Simulation summary

Calculations on a surface Ru atom (bonded to 4 H and 9 Ru; 0.1 Å above the adsorbate-free surface's top heavy atom) beside intact adsorbed O2 on Ru(0001) with 1 ML of H in fcc sites (θ = 0.99 nm⁻²) with PBEsol ΔSCF on r2SCAN+rVV10 geometries (remark: at best metastable, as a reacted form is lower; a bond of the surface opens) yield a core-level Ru 3d5/2 binding energy (from the Fermi level, calibrated to one measured line) of 279.90 eV and a core-level Ru 3d5/2 binding-energy shift (relative to the substrate's own line) of -0.09 eV.